Computed values

In the lab, MgO (Fm-3m) shows a zone-centre TO phonon of 398 cm⁻¹ (table mostly at 300 K). r2SCANh predicts that MgO has a TO phonon at Γ of 405 cm⁻¹.

optB88-vdW gives rock-salt TiN (Fm-3m) a TO phonon at Γ of 515 cm⁻¹.

RPBE predicts that TmPO4 (I41/amd) (remark: the highest polar mode's) has a TO phonon at Γ of 998 cm⁻¹.

Experimentally, KCl (Fm-3m) has a zone-centre TO phonon of 144 cm⁻¹ (298 K, infrared absorption). r2SCAN0 predicts that KCl has a TO phonon at Γ of 144 cm⁻¹.

Measurements on EuS (Fm-3m) find a zone-centre TO phonon of 178.4 cm⁻¹ (cubic, IR measurement). r2SCAN+D4 gives rock-salt EuS a TO phonon at Γ of 201 cm⁻¹.

r2SCAN+D3 predicts that pyrope (Mg3Al2Si3O12) (remark: the highest polar mode's) has a TO phonon at Γ of 986 cm⁻¹.

r2SCAN0 gives stibnite Sb2S3 (remark: the highest polar mode's) a TO phonon at Γ of 372 cm⁻¹.

PBE predicts that monoclinic GaTe (remark: the highest polar mode's) has a TO phonon at Γ of 260 cm⁻¹.